crystal, symmetry, functional, remark, enthalpy of formation [eV per atom]
Ag4Ga4S6TeSe, P1, MS0, doubtful: it includes the strain energy of another functional's geometry, -0.5
ordered Cd0.5Hg0.5Se, Fd-3m, PET-OMAD-S (machine-learned potential), -, -0.3